Computed values

Bi1 Cu1 Mo2 O8 (P1), neutral native bismuth interstitial (Bi$_{i}$), 36-atom supercell; WC; total magnetic moment per cell: 1 Bohr magnetons; maximum site-projected spin moment: 0.615 Bohr magnetons
Rb2FeSe2O6 (R-3m), neutral Se vacancy, 44-atom cell; MS0; total magnetic moment per cell: 14 Bohr magnetons; maximum site-projected spin moment: 4.132 Bohr magnetons
potassium trifluorostannate(II) (R-3), fluorine-site oxygen (O$_{F}$), 8.33% O-doped; DFT-LDA; total magnetic moment per cell: 1 Bohr magnetons; maximum site-projected spin moment: 0.253 Bohr magnetons
O6 Os1 Sr2 (P-3), strontium-site sodium (Na$_{Sr}$), site fraction 1/6; DFT (PBEsol); total magnetic moment per cell: 0.999 Bohr magnetons; maximum site-projected spin moment: 0.153 Bohr magnetons